TiWCSi (R3m) by r2SCAN => formation energy -0.35 eV/atom
rhombohedral ZnGeH6 (R-3) by PBEsol => formation energy 0.29 eV/atom
monoclinic MgRh6Pd (C2/m) by PET-OMat-S (machine-learned potential) => formation energy -0.08 eV/atom
monoclinic K2Sn2O5 (C2/m) by MACE-MPA-0 (machine-learned potential) => formation energy -1.68 eV/atom
rhombohedral K2O (dipotassium monoxide) (R-3m) by rev-vdW-DF2 => formation energy -1.14 eV/atom; vs experimental value: K2O (Fm-3m): formation enthalpy -86.9 kcal/mol (298 K)
orthorhombic TaTi3C2Ge2 (Pmm2) by rSCAN (remark: doubtful: it includes the strain energy of another functional's geometry) => formation energy -0.40 eV/atom
trigonal MgHg3SeTe3 (P3m1) by PET-MAD-S 1.6 (machine-learned potential) => formation energy -0.43 eV/atom
orthorhombic Ca2CdPBi (Cmc21) by HSE06 => formation energy -0.85 eV/atom
Rb3NbTe4 (I-43m) by HSE06 => formation energy -0.90 eV/atom
rhombohedral Sc3IrO (R-3c) by BLYP (remark: doubtful: it includes the strain energy of another functional's geometry) => formation energy -1.83 eV/atom
rhombohedral AlB4P3As2 (R3m) by HSE06 (remark: doubtful: it includes the strain energy of another functional's geometry) => formation energy -0.24 eV/atom
rhombohedral RaMoF6 (R-3m) by r2SCAN => formation energy -3.31 eV/atom
rhombohedral Pd2NiSn4 (R-3m) by rev-vdW-DF2 (remark: doubtful: it includes the strain energy of another functional's geometry) => formation energy -0.37 eV/atom
orthorhombic WMoRuCo (Pmm2) by SevenNet-l3i5 (machine-learned potential) => formation energy 0.07 eV/atom
monoclinic Ru2MoAl7Co (Cm) by r2SCAN => formation energy -0.45 eV/atom
hexagonal Ca3Ta2O3S4 (P63) by vdW-DF-cx (remark: doubtful: it includes the strain energy of another functional's geometry) => formation energy -2.25 eV/atom